Calculated properties

Formula	Space group	Theory	Shear modulus [GPa]	Young's modulus [GPa]	Poisson ratio	Density [g/cm³]	Hydrostatic bulk modulus [GPa]	Universal anisotropy index	experiment
CaMg2Ga2N4	Cm	DFT (r2SCAN)	69.6	177	0.27	4.20	129	0.50	-
Cu4NiHf	F-43m	DFT (r2SCAN)	66.0	176	0.33	10.6	172	0.00	-
Pt2PdTi2	P4/mbm	DFT (r2SCAN)	40.8	114	0.40	12.3	192	6.2	-
RhCoAs6	C2/m	DFT (r2SCAN)	88.7	215	0.21	6.96	125	0.04	-
AuMg3Ba	P21/m	DFT (r2SCAN)	12.1	32.4	0.34	4.96	32.5	1.9	-
K2Zr2O5	Pnna	DFT (r2SCAN)	42.7	110	0.29	4.10	84.8	0.41	density 4.08 g/cm³ (β, single crystal, X-ray density)
HfTi2Ni2Pd2As4	Pm	DFT (r2SCAN)	61.3	161	0.31	8.49	143	0.16	-
BaIr2Al5	Immm	DFT (r2SCAN)	42.7	99.8	0.17	6.51	45.2	1.5	-
ZnNi4Y2Ge3	P-4m2	DFT (r2SCAN)	49.7	133	0.33	7.36	132	0.67	-
Rh3ZrSc2	P4/mmm	DFT (r2SCAN)	23.0	65.5	0.42	7.97	135	18	-
RhWTa6	I4/mmm	DFT (r2SCAN)	96.1	253	0.32	16.6	230	0.04	-
Rh4ScCa2As3	P-4m2	DFT (r2SCAN)	46.1	123	0.34	6.99	126	0.34	-
Al4Ga4Zn	I4/mmm	DFT (r2SCAN)	14.6	41.2	0.41	5.11	74.2	0.17	-
Pd3SmS4	Pm-3n	DFT (r2SCAN)	32.2	88.4	0.37	6.58	114	0.11	-
Zr4Cu3Ga	Pmm2	DFT (r2SCAN)	37.8	103	0.36	7.25	122	3.2	-
MgPd4Zn8	I4/mmm	DFT (r2SCAN)	36.8	99.3	0.35	8.05	110	1.3	-